DFT results

[HSE06 (partly with r2SCAN force constants) + T-matrix and Boltzmann transport] cubic diamond (C), Co on a lattice site (CoC), charge -2, 3 unpaired electrons, no free-carrier scattering, 1e20 defects/cm³ (remark: the same calculation in r2SCAN missed its lab check on dopants that give free carriers; leaves out scattering by the defect's spin or reorientation; from a small supercell, whose images affect the defect strongly): lattice thermal conductivity at 300 K (free paths limited by boundaries to 20 nm) = 62.7 W/(m K), lattice thermal conductivity at 300 K (free paths limited by boundaries to 100 nm) = 166 W/(m K), lattice thermal conductivity at 300 K (free paths limited by boundaries to 1000 nm) = 314 W/(m K)
[HSE06 (partly with r2SCAN force constants) + T-matrix and Boltzmann transport] ZnInGaO4 in R3m, no. 160, Mn-for-Zn substitution (MnZn), ordered model, charge +1, 4 unpaired electrons, no free-carrier scattering, 1e20 defects/cm³, averaged over directions (remark: the same calculation in r2SCAN missed its lab check on dopants that give free carriers; the defect's scattering is probably a little low; leaves out scattering by the defect's spin or reorientation; the real, disordered material conducts heat much less well): lattice thermal conductivity at 300 K (free paths limited by boundaries to 20 nm) = 5.37 W/(m K), lattice thermal conductivity at 300 K (free paths limited by boundaries to 100 nm) = 9.43 W/(m K), lattice thermal conductivity at 300 K (free paths limited by boundaries to 1000 nm) = 15.8 W/(m K)
[PBEsol (partly with r2SCAN force constants) + T-matrix and Boltzmann transport] 4H-SiC, Al-for-C substitution (AlC), 4H polytype, hexagonal (h) C site, charge +3, 2 unpaired electrons, Al relaxed off the site, like an interstitial beside a vacancy, no free-carrier scattering, 1e20 defects/cm³, averaged over directions (remark: the same calculation in r2SCAN missed its lab check on dopants that give free carriers; the defect's scattering is probably a little low; leaves out scattering by the defect's spin or reorientation; from a small supercell, whose images affect the defect strongly): lattice thermal conductivity at 300 K (with only the defect's force-constant change) = 125 W/(m K)
[HSE06 (partly with r2SCAN force constants) + T-matrix and Boltzmann transport] beta-Si3N4, Fe interstitial defect (Fe_i), neutral, 2 unpaired electrons, averaged over directions (remark: the same calculation in r2SCAN missed its lab check; leaves out scattering by the defect's spin or reorientation; may not be converged in the phonon mesh; this method makes the pure crystal's conductivity far too high): lattice thermal conductivity at 300 K (1e17 defects/cm³) = 204 W/(m K), lattice thermal conductivity at 300 K (1e18 defects/cm³) = 199 W/(m K), lattice thermal conductivity at 300 K (1e19 defects/cm³) = 180 W/(m K), lattice thermal conductivity at 300 K (1e20 defects/cm³) = 121 W/(m K), lattice thermal conductivity at 300 K (1e21 defects/cm³) = 43.1 W/(m K)
[r2SCAN + T-matrix and Boltzmann transport] beta-Ga2O3, Ba-for-Ga substitution (BaGa), tetrahedral Ga site, charge -1, no free-carrier scattering, 1e20 defects/cm³, averaged over directions (remark: this method missed its lab check on dopants that give free carriers; the defect's scattering is probably a little low): lattice thermal conductivity at 300 K (free paths limited by boundaries to 20 nm) = 4.57 W/(m K), lattice thermal conductivity at 300 K (free paths limited by boundaries to 100 nm) = 6.35 W/(m K), lattice thermal conductivity at 300 K (free paths limited by boundaries to 1000 nm) = 8.73 W/(m K)
[HSE06 (partly with r2SCAN force constants) + T-matrix and Boltzmann transport] zinc-blende ZnSe, Fe interstitial defect (Fe_i), charge +1, 3 unpaired electrons, no free-carrier scattering, 1e20 defects/cm³ (remark: the same calculation in r2SCAN missed its lab check on dopants that give free carriers; the defect's scattering is probably a little low; leaves out scattering by the defect's spin or reorientation): lattice thermal conductivity at 300 K (free paths limited by boundaries to 20 nm) = 3.54 W/(m K), lattice thermal conductivity at 300 K (free paths limited by boundaries to 100 nm) = 6.60 W/(m K), lattice thermal conductivity at 300 K (free paths limited by boundaries to 1000 nm) = 10.7 W/(m K)
[r2SCAN + T-matrix and Boltzmann transport] zincite (ZnO), B-for-O substitution (BO), charge +3, B relaxed off the site, like an interstitial beside a vacancy, no free-carrier scattering, 1e20 defects/cm³, averaged over directions (remark: this method missed its lab check on dopants that give free carriers; the defect's scattering is probably a little low): lattice thermal conductivity at 300 K (with only the defect's force-constant change) = 18.3 W/(m K)
[r2SCAN + T-matrix and Boltzmann transport] zinc-blende GaSb, Cl-for-Sb substitution (ClSb), charge +2, no free-carrier scattering, 1e20 defects/cm³ (remark: this method missed its lab check on dopants that give free carriers; rough, as an atom is too loosely held to be harmonic): lattice thermal conductivity at 300 K (with only the defect's mass change) = 28.6 W/(m K)